Simulation summary

La2Au3Zn4Ga (P-4m2), neutral Au vacancy (4-fold site), 30-atom cell, from the pure elements | MACE-MPA-0 (machine-learned potential) | formation energy E_f: 1.24 eV
rhombohedral ordered InP₀.₃₇₅As₀.₆₂₅ (R3m, No. 160), neutral phosphorus monovacancy (site 1 of 3), supercell size: 48 atoms, reference: pure elements | PBEsol | formation energy E_f: 2.34 eV
orthorhombic Ba1 Si6 (Cmcm, No. 63), neutral silicon monovacancy (site 2 of 3), 28-atom cell, Si-rich growth conditions | PET-OMat-S (machine-learned potential) | formation energy E_f: 0.98 eV
InGa6P3As4 (P1), neutral P-on-As antisite (site 4 of 4), 28-atom cell, from the pure elements | TM (remark: doubtful: it includes the strain energy of another functional's geometry) | formation energy E_f: -0.06 eV
CeRu4P12 (Im-3), neutral P-on-Ru antisite, 34-atom cell, from the pure elements | MACE-MPA-0 (machine-learned potential) | formation energy E_f: 3.25 eV
monoclinic Ga4 Y3 Zn4 (C2/m, No. 12), neutral oxygen interstitial, supercell size: 33 atoms, reference: pure elements | LDA (remark: doubtful: it includes the strain energy of another functional's geometry) | formation energy E_f: -4.12 eV
monoclinic C1 Li1 O2 (P2₁/c, No. 14), neutral carbon monovacancy, supercell size: 32 atoms, reference: pure elements | MACE-MPA-0 (machine-learned potential) | formation energy E_f: 3.72 eV
trigonal ordered InTe₀.₅Se₀.₅ (P3m1, No. 156), neutral selenium monovacancy (site 2 of 2), supercell size: 32 atoms, reference: pure elements | PET-MAD-S 1.6+D3(BJ) (machine-learned potential) | formation energy E_f: 3.07 eV
monoclinic Bi1 In2 La1 Se4 (P2/m, No. 10), neutral indium monovacancy (site 2 of 2), supercell size: 32 atoms, reference: pure elements | LDA (remark: doubtful: it includes the strain energy of another functional's geometry) | formation energy E_f: 0.81 eV
trigonal Ag1 In3 Pt2 Y3 (P31m, No. 157), neutral indium monovacancy, supercell size: 27 atoms, reference: pure elements | HSE06 (remark: doubtful: it includes the strain energy of another functional's geometry) | formation energy E_f: 1.30 eV
monoclinic Ge1 Hf2 O8 Sn1 (C2/m, No. 12), neutral oxygen monovacancy (next to 1 Ge and 2 Hf), supercell size: 36 atoms, reference: pure elements | PBEsol | formation energy E_f: 5.21 eV
Mo1 S6 W1 Zr1, neutral sulfur monovacancy (next to 2 Mo and 1 W) in a sheet, supercell size: 27 atoms, reference: pure elements | PBEsol | formation energy E_f: 2.98 eV
orthorhombic Hg1 S3 Se3 Zn5 (Pmm2, No. 25), neutral selenium monovacancy (site 2 of 3), supercell size: 24 atoms, reference: pure elements | optB88-vdW (remark: doubtful: it includes the strain energy of another functional's geometry) | formation energy E_f: 2.78 eV
MgY2AlN (P4/mmm), neutral Mg-on-Y antisite, 40-atom cell, from the pure elements | LDA (remark: doubtful: it includes the strain energy of another functional's geometry) | formation energy E_f: 1.83 eV
tetragonal ordered Sn₀.₅Ge₀.₅O (P4/nmm, No. 129), neutral hydrogen interstitial, supercell size: 32 atoms, reference: pure elements | rVV10 (remark: doubtful) | formation energy E_f: 1.30 eV
LaZnAl (Imm2), neutral La vacancy (site 2 of 2), 24-atom cell, from the pure elements | r2SCAN | formation energy E_f: 2.96 eV
orthorhombic Cs2 O3 Zr1 (Cmcm, No. 63), neutral oxygen monovacancy (3-fold site), supercell size: 36 atoms, reference: pure elements | r2SCAN | formation energy E_f: 5.97 eV
tetragonal Au7 Ga1 Sb2 Sn2 (I4/mmm, No. 139), neutral antisite tin on the gold sublattice (6-fold site), supercell size: 24 atoms, reference: pure elements | r2SCAN (remark: doubtful) | formation energy E_f: 0.55 eV
rhombohedral Ca1 O8 Ti4 (R-3m, No. 166), neutral oxygen monovacancy (site 2 of 2), supercell size: 26 atoms, reference: pure elements | r2SCAN | formation energy E_f: 6.08 eV
Sr2CoGe2O7 (P-421m), neutral Co-on-Sr antisite, 48-atom cell, from the pure elements | HSE06 | formation energy E_f: 5.17 eV
TiTaSi (P31m), neutral Ti-on-Ta antisite, 27-atom cell, from the pure elements | PBEsol | formation energy E_f: -0.38 eV
hexagonal Al1 Cu6 Mg1 (P-6m2, No. 187), neutral antisite aluminum on the copper sublattice (site 1 of 2), supercell size: 24 atoms, reference: pure elements | r2SCAN (remark: doubtful) | formation energy E_f: -0.04 eV
tetragonal ordered Mg₀.₂Zn₀.₈Se (I-4, No. 82), neutral selenium monovacancy (next to 1 Mg and 3 Zn), supercell size: 30 atoms, reference: pure elements | PBEsol | formation energy E_f: 3.48 eV
orthorhombic Ba1 Se1 Te1 (Imm2, No. 44), neutral selenium monovacancy (next to 2 Te), supercell size: 36 atoms, reference: pure elements | PBEsol (remark: doubtful: it relaxed to a cell whose proportions differ from the given one's by over 8%) | formation energy E_f: 1.35 eV
Ba3FeBi2O9 (P-3m1), neutral O vacancy (next to 1 Fe), 30-atom cell, from the pure elements | r2SCAN | formation energy E_f: 1.48 eV
trigonal C2 S2 Sc3 Y1 (P3m1, No. 156), neutral scandium monovacancy (site 3 of 3), supercell size: 32 atoms, reference: pure elements | SevenNet-0+D3(BJ) (machine-learned potential) | formation energy E_f: 6.42 eV
hexagonal C2 N2 Nb3 Ta1 (P-6m2, No. 187), neutral tantalum monovacancy, supercell size: 32 atoms, reference: pure elements | r2SCAN | formation energy E_f: 4.24 eV
SrZrGeO5 (C2/c), neutral Li interstitial, 32-atom cell, from the pure elements | r²SCAN+D3(BJ) (remark: doubtful: it includes the strain energy of another functional's geometry) | formation energy E_f: 0.76 eV
monoclinic Br4 Rb1 S1 Ta1 (C2, No. 5), neutral oxygen interstitial, supercell size: 28 atoms, reference: pure elements | r²SCAN+D3(BJ)-ATM (remark: doubtful: it includes the strain energy of another functional's geometry) | formation energy E_f: -1.08 eV
trigonal Ag1 Cu8 In3 (P3m1, No. 156), neutral copper monovacancy (site 2 of 4), supercell size: 36 atoms, reference: pure elements | HSE06 (remark: doubtful: it includes the strain energy of another functional's geometry) | formation energy E_f: 0.52 eV
tetragonal Nb7 Ru1 (I4/mmm, No. 139), neutral ruthenium monovacancy, 32-atom cell, Nb-rich growth conditions | PET-OMat-S (machine-learned potential) | formation energy E_f: 2.91 eV
Sr2ScZrO6 (P21/c), neutral Sr-on-Sc antisite, 40-atom cell, from the pure elements | AM05 (remark: doubtful: it includes the strain energy of another functional's geometry) | formation energy E_f: 5.72 eV